Calculated properties

a-SiO2 slab with 4.1 surface OH per nm², trimethylaluminium adsorbed, 1.45 nm² cell by transition-state theory on HSE06-D3(BJ)//r²SCAN+rVV10 (remark: not checked against measurements; one patch of a glass that a learned potential made; the slab has a lower form) => Arrhenius E_a for molecular desorption at 250 °C 1.01 eV, 150 °C rate constant for desorption as the intact molecule, as log10(k/s⁻¹) 6.2, 250 °C rate constant for desorption as the intact molecule, as log10(k/s⁻¹) 8.5, 350 °C rate constant for desorption as the intact molecule, as log10(k/s⁻¹) 10.0, 450 °C rate constant for desorption as the intact molecule, as log10(k/s⁻¹) 11.1